Simulation summary

Calculations on the (0001) surface of Ru4Ti3Si (R-3m, rhombohedral) with r2SCAN yield a surface energy of 3.01 J/m². With r2SCAN, we obtain for the (101) surface of beta-tantalum metal (P4_2/mnm, tetragonal) a surface energy of 2.72 J/m². As measured, Ta (phase not stated) has a mean surface energy of 2.5 J/m² (at melting point). Calculations on the (102) surface of CuLa2Ge6 (Amm2, orthorhombic) with r2SCAN yield a surface energy of 0.88 J/m². With r2SCAN, we obtain for the (112) surface of Pd12SnBi3 (P4/mmm) a surface energy of 1.06 J/m². Calculations on the (10-15) surface of RhNiMg4 (P6_222, hexagonal) (treated as non-magnetic) with r2SCAN+rVV10 yield a surface energy of 1.37 J/m². With r2SCAN, we obtain for the (11-20) surface of AlW2 (P-3m1, trigonal) a surface energy of 2.66 J/m². Calculations on the (110) surface of VIn31Sn16Se16 (P2) with r2SCAN+rVV10 yield a surface energy of 0.50 J/m². Calculations on the (102) surface of chalcopyrite copper aluminum sulfide with r2SCAN yield a surface energy of 0.71 J/m².